First-principles data

With HSE06 hybrid DFT, we obtain for wolframite InTaO4 in P2/c a calculated VBM–CBM gap of 5.35 eV.
With r2SCAN meta-GGA, we obtain for tetragonal Pt6AlSn in No. 123 a calculated VBM–CBM gap of 0.00 eV.